[SevenNet-l3i5 (machine-learned potential)] Ba2ScSe4 (No. 139): cell volume per atom = 32 Å^3/atom